Computed values

r2SCAN+rVV10 run on triclinic C22H13IO2 in P-1 finished: electron effective mass for density of states calculations = 5.0 mₑ, NC (300 K) = 2.8e+20 cm^-3, spacing of the two lowest CBs = 0.02 eV, effective hole mass = 31 mₑ, hole density-of-states effective mass = 12 mₑ, effective valence band density of states (300 K) = 1.1e+21 cm^-3
r2SCAN+rVV10 run on triclinic C6H17NO2P2 in P-1 finished: electron effective mass for density of states calculations = 1.2 mₑ, NC (300 K) = 3.3e+19 cm^-3, spacing of the two lowest CBs = 0.18 eV, effective hole mass = 37 mₑ, hole density-of-states effective mass = 19 mₑ, effective valence band density of states (300 K) = 2e+21 cm^-3